Calculated properties

formula  case  method  remark  result
amorphous oxide with a metal composition of In:Ga:Zn = 2:3:1  nearest metal to an H on metal at an O vacancy holding one H (charge +1)  LAK ΔSCF on r²SCAN geometries  not checked against measurements; a learned potential made the glass; some sites include a lasting rearrangement of the glass  Ga 2p binding energy shift scatter (1σ, 20 sites where the selected atom is Ga) 0.29 eV
amorphous oxide with a metal composition of In:Ga:Zn = 1:3:6  nearest metal to an H on metal at an O vacancy holding one H (charge +1)  r²SCAN ΔSCF  not checked against measurements; a learned potential made the glass; some sites include a lasting rearrangement of the glass  Ga 2p binding energy shift scatter (1σ, 13 sites where the selected atom is Ga) 0.25 eV; Zn 2p binding energy shift scatter (1σ, 9 sites where the selected atom is Zn) 0.19 eV
amorphous In-Ga-Zn oxide (In:Ga:Zn = 3:1:1)  metal with a share of the trapped electrons at interstitial H (charge -1; with two electrons trapped on metals)  LAK ΔSCF on r²SCAN geometries  not checked against measurements; a learned potential made the glass; most sites may ionize in a larger cell; most sites include a lasting rearrangement of the glass; most sites are probably less stable than at charge +1  Ga 2p binding energy shift scatter (1σ, 9 sites where the selected atom is Ga) 0.21 eV
amorphous Ga2O3  nearest metal to an H on metal at an O vacancy holding one H (charge +1)  LAK ΔSCF on r²SCAN geometries  not checked against measurements; a learned potential made the glass; some sites include a lasting rearrangement of the glass  Ga 2p binding energy shift scatter (1σ, 24 sites where the selected atom is Ga) 0.23 eV